DFT results

With transition-state theory on RPBE with r²SCAN+rVV10's prefactor, we obtain for the Co monomer on Ru(0001) with a quarter of the first-layer atoms replaced by Mo (remark: not checked against measurements; the added element's arrangement is assumed) a Γ_hop per path in the easiest direction at 25 °C of 1.3e+07 s⁻¹, a Γ_hop per path in the easiest direction at 100 °C of 1.5e+08 s⁻¹, a Γ_hop per path in the easiest direction at 250 °C of 2.6e+09 s⁻¹ and a Γ_hop per path in the easiest direction at 400 °C of 1.2e+10 s⁻¹.
With transition-state theory on RPBE with r²SCAN+rVV10's prefactor, we obtain for a single W adatom on Cu(111) with Zr in a quarter of its top layer (remark: not checked against measurements; the adatom is metastable, as it's lower once it enters or rearranges the surface; the added element's arrangement is assumed) a Γ_hop per path in the easiest direction at 25 °C of 1.4e+10 s⁻¹ and a Γ_hop per path in the easiest direction at 100 °C of 3.4e+10 s⁻¹.
Calculations on the Cr monomer on monolayer MoTe₂ with transition-state theory on PBEsol with r²SCAN+rVV10's prefactor (remark: the same calculation in r2SCAN+rVV10 missed its lab check on barriers; a closer site of lower spin may have been missed) yield a Γ_hop per path in the easiest direction at 25 °C of 7.4e+07 s⁻¹, a Γ_hop per path in the easiest direction at 100 °C of 6.8e+08 s⁻¹, a Γ_hop per path in the easiest direction at 250 °C of 8.5e+09 s⁻¹ and a Γ_hop per path in the easiest direction at 400 °C of 3.4e+10 s⁻¹.
Calculations on a single In atom adsorbed on monolayer 1T-PtSe₂ with transition-state theory on HSE06//r²SCAN+rVV10 with r²SCAN+rVV10's prefactor (remark: the same calculation in r2SCAN+rVV10 missed its lab check on barriers; may depend on the cell and k-mesh) yield a Γ_hop per path in the easiest direction at 25 °C of 1.6e+10 s⁻¹ and a Γ_hop per path in the easiest direction at 100 °C of 4e+10 s⁻¹.
Calculations on a single Al adatom on Ag(111) under 1.5% of biaxial tension with transition-state theory on RPBE with r²SCAN+rVV10's prefactor (remark: not checked against measurements; only a scale, as the barrier is under 3 kT) yield a Γ_hop per path in the easiest direction at 25 °C of 7.4e+11 s⁻¹, a Γ_hop per path in the easiest direction at 100 °C of 9.6e+11 s⁻¹, a Γ_hop per path in the easiest direction at 250 °C of 1.3e+12 s⁻¹ and a Γ_hop per path in the easiest direction at 400 °C of 1.5e+12 s⁻¹.
With transition-state theory on r²SCAN+rVV10, we obtain for a single Mg adatom on the bare wurtzite ZnO(101̄0) surface (remark: this method missed its lab check on barriers; the adatom is metastable, as it's lower once it enters or rearranges the surface) a Γ_hop per path in the easiest direction at 25 °C of 7.9e+08 s⁻¹, a Γ_hop per path in the easiest direction at 100 °C of 4.7e+09 s⁻¹, a Γ_hop per path in the easiest direction at 250 °C of 3.6e+10 s⁻¹ and a Γ_hop per path in the easiest direction at 400 °C of 1.1e+11 s⁻¹.
Calculations on Si on C(111) diamond fully capped with H (one per top C atom), single-adatom limit with transition-state theory on r²SCAN+rVV10 (remark: this method missed its lab check on barriers; the prefactor is assumed, and may be tenfold off) yield a Γ_hop per path in the easiest direction at 25 °C of 1.5e+11 s⁻¹.
With transition-state theory on r²SCAN+rVV10, we obtain for a single Ta adatom on monolayer h-BN under 1.5% of biaxial tension (remark: this method missed its lab check on barriers; the search for paths was incomplete; a saddle lies slightly off the traced path; the program warned about an electronic state; assumes that the spin changes freely along the path; functionals disagree on its spin) a Γ_hop per path in the easiest direction at 25 °C of 4e+08 s⁻¹, a Γ_hop per path in the easiest direction at 100 °C of 1.6e+09 s⁻¹, a Γ_hop per path in the easiest direction at 250 °C of 8.2e+09 s⁻¹ and a Γ_hop per path in the easiest direction at 400 °C of 2e+10 s⁻¹.